Ga3Al2P3Sb2 in R3m, (11-20) surface, 6.1 Å film by PBEsol (remark: doubtful: the gap is so narrow that the bands may be crossed or inverted) -> computed smallest direct gap 0.130 eV
Ba2CaF6(010) slab in Immm, film thickness 8.9 Å by HSE06 -> computed smallest direct gap 4.931 eV
LiYPo2(11-20) slab in R-3m, film thickness 13.1 Å by PBEsol -> computed smallest direct gap 0.868 eV
SnGe(10-10) slab in P63mc, 3.7 Å film with H-terminated surfaces by HSE06 -> computed smallest direct gap 1.817 eV